rigid-ion Morse (force field) gives a (001)-oriented surface of karrooite (MgTi<sub>2</sub>O<sub>5</sub>) (10.1 Å thick layer) an E<sub>surf</sub> of 1.4 J m⁻².

DFT (LDA) gives a (11-20)-oriented surface of trigonal strontium cadmium tin hydride (SrCdSnH<sub>2</sub>) (space group P3m1, No. 156) (11.9 Å thick layer) an E<sub>vac</sub> − E<sub>VBM</sub> of 4.5 eV.

PET-OMAD-S (machine-learned potential) gives Mg6As2PBr3 (space group R32) a modulus of rigidity (Hill average) of 14.90 GPa, a Young's modulus (Voigt–Reuss–Hill average) of 40.15 GPa, a maximum zone-centre vibrational frequency of the computational cell of 288.1 cm^-1, a Mg<sub>2</sub>PBr–Mg<sub>2</sub>AsBr mixing energy (P-6m2 endmembers as reference) of -1.052 meV/atom and a ν (Hill average) of 0.347.

DFT (r2SCAN) gives hexagonal zirconium nitride (ZrN) (space group P6<sub>3</sub>/mmc, No. 194) a N(E) within ~0.4 eV of E<sub>F</sub> of 0.283 states/eV per atom.

DFT (PBEsol) predicts that a (100)-oriented surface of monoclinic MgGeO<sub>3</sub> (space group C2/m, No. 12) (10.7 Å thick layer) has an E<sub>surf</sub> of 0.9 J m⁻².

r2SCAN+rVV10 gives a neutral C antisite on the Si site (3-fold site) in trigonal Si<sub>2</sub>CGe (space group P3m1, No. 156) (36-atom supercell, referenced to the pure elements) (remark: doubtful: it includes the strain energy of another functional's geometry) an E<sub>form</sub> of 5.4 eV.

DFT (PBE) predicts that the (100) surface of NbW2 (space group Fmmm) (6.4 Å film) has a N(E) within ~0.2 eV of E<sub>F</sub> of 1.221 states/eV per atom.

DFT (LDA) gives a neutral vacant Zr site in rhombohedral ZrNCl (space group R-3m, No. 166) (24-atom supercell, referenced to the pure elements) (remark: doubtful: it includes the strain energy of another functional's geometry) an E<sub>form</sub> of 12.9 eV.

DFT (PBE) predicts that the (110) surface of NiCuAl2 (space group P4/mmm) (4.1 Å film) has a N(E) within ~0.2 eV of E<sub>F</sub> of 0.358 states/eV per atom.

DFT (r2SCAN) gives the (010) surface of SiSn (space group Imm2) (7.4 Å film, hydrogen-capped) a distance between the slab's top and bottom atomic planes, not counting H of 4.908 Å and a minimum interatomic distance excluding H atoms of 2.371 Å.

DFT (PBEsol) gives rhombohedral Sr-Hg compound SrHg (space group R-3m, No. 166) a unit cell dimension a of 5.544 Å, a lattice constant c of 6.792 Å, a theoretical density of 7.942 g cm⁻³, a mean distance to the closest neighbouring atom of 3.395 Å and an average bond length from Sr to its 8 closest atoms of 3.395 Å.

DFT (LDA) gives an ultrathin sheet of orthorhombic CrSBr (space group Pmmn, No. 59) (2 monolayers) a largest on-site spin moment of 3.137 Bohr magnetons.